Calculated properties

A sheet of Lu2CAt2 (P-3m1) (2 layers) was studied in HSE06+D3, where its calculated smallest direct gap equals 1.782 eV.
Within r2SCAN+D3(BJ), neutral antisite S on the Se sublattice (S_{Se}) (site 2 of 8) in Sn4TiS2Se8 (P3m1, #156) (60-atom cell, from the pure elements) (remark: doubtful: the cells may differ in a second way, such as a distortion that only some of them made, so their differences needn't come from the stated change) is found to have a formation energy of -0.26 eV.
Within rev-vdW-DF2, Cr3V2 (I4/mmm, #139) is found to have a density of states within about 0.4 eV of the Fermi level of 0.775 states/eV per atom.
The (100) face of Zn3Hg2S5 (Imm2, #44) (7.8 Å film) was studied in GGA-PBEsol, where its ionization energy equals 5.90 eV.
Within r²SCAN, IrPd3Yb2 (R-3m, #166) (remark: doubtful: two programs disagree under PBEsol) is found to have a mean distance to the nearest neighbour of 2.806 Å, a lattice constant a of 5.314 Å, a lattice constant c of 13.07 Å, a mean distance from Ir to its 6 nearest neighbours of 2.665 Å and a mean distance from Pd to its 6 nearest neighbours of 2.659 Å.
Y3Pd2Cd4 (C2/m) was studied in r²SCAN, where its mean distance from Pd to its 9 nearest neighbours equals 2.944 Å.
Within GGA-PBEsol, Si6CSn2Ge3 (C2, #5) is found to have a formation energy of 0.17 eV/atom.
Within r²SCAN, SnAlBaH (P3m1, #156) is found to have a volume of 24.5 Å³/atom.
A neutral Li interstitial in Mg4SnSiO8 (P3m1) (42-atom cell, from the pure elements) was studied in GGA-PBEsol, where its formation energy equals -0.79 eV.
Within DFT-LDA, Pt substituting for Cu in CuF3 (Im-3) (1 in 8) (remark: doubtful: it includes the strain energy of another functional's geometry) is found to have a substitution energy of -1.42 eV.
Within DD-RSH-CAM, Cl at the I position (Cl_{I}) in HgCu2Br3I (P1, #1) (1 in 5) is found to have a calculated widest gap near the Fermi level of 2.491 eV and a calculated gap between filled and empty levels of 2.491 eV.
Within MACE-MPA-0 (machine-learned potential), Cu5Ni2Pt (I4/mmm, #139) is found to have a bulk modulus of 162 GPa.
The (100) face of CdAg2GeS4 (I-42m, #121) (11.2 Å film) was studied in GGA-PBEsol, where its surface energy equals 0.65 J/m2.
A neutral missing Au atom (v_{Au}) (site 1 of 3) in In3Au4Ba2Sb (P-4m2, #115) (30-atom cell, from the pure elements) was studied in rMS-RPBEl (remark: doubtful: it includes the strain energy of another functional's geometry), where its formation energy equals 0.76 eV.
Within PBEsol+DMFT, Cr2NiO4 (I41/amd, #141) is found to have a largest lasting moment of a d shell in the paramagnet of 2.887 μB and a largest instantaneous moment of a d shell of 3.040 μB.
Within HSE, Si at the Ga position (Si_{Ga}) (next to 1 P and 3 Sb) in Ga8P3As2Sb3 (P3m1, #156) (1 in 24) is found to have a substitution energy of 1.22 eV.
Within GGA-PBEsol, RhScLaSi2 (I-4m2, #119) is found to have a density of states within about 0.4 eV of the Fermi level of 0.429 states/eV per atom.
L12 Ni3Cr (Pm-3m, #221) was studied in AM05, where its calculated band gap equals 0.00 eV.
Cd substituting for Y in M'-YTaO4 (P2/c) (1 in 4) was studied in r²SCAN, where its net spin moment of the cell equals 1 μB and its largest spin moment on one atom equals 0.165 μB.
Within MACE-MPA-0 (machine-learned potential), AlMn3Cr2 (P4/mmm, #123) is found to have a formation energy of -0.15 eV/atom.
Within r2SCAN+D3(BJ), Sc at the Ti position (Sc_{Ti}) (site 2 of 2) in Ti2Hf2SSe7 (P3m1, #156) (25% Sc) (remark: doubtful: the average over energy may be far from the value at the Fermi level itself, and can even change the other way) is found to have a density of states within about 0.4 eV of the Fermi level of 0.204 states/eV per atom.
H at the O position (H_{O}) (site 7 of 9) in SrSiO3 (P-1, #2) (1 in 18) was studied in SevenNet-l3i5+D3(BJ) (machine-learned potential), where its substitution energy equals 5.70 eV.
AuPtNb (Cmcm, #63) was studied in r²SCAN, where its formation energy equals -0.47 eV/atom.
V2Nb2S5Te3 (Pm, #6) was studied in r²SCAN, where its density of states within about 0.4 eV of the Fermi level equals 0.340 states/eV per atom, its spin polarisation near the Fermi level equals -35.58 % and its largest spin moment on one atom equals 1.344 μB.